{"compound": "La2PI2", "space_group": "#164", "system": "r²SCAN geometry", "method": "LAK", "remark": "without dispersion, so weakly bound layers or chains may lie too far apart", "a-axis ρ₀λ figure of merit in the constant-mean-free-path approximation [×10⁻¹⁶ Ω m²]": 25.6, "(ρ₀λ)_c, constant mean free path [×10⁻¹⁶ Ω m²]": 1810, "ρ×λ figure of merit (constant mean free path, from the isotropic average of the conductivity tensor) [×10⁻¹⁶ Ω m²]": 38.1}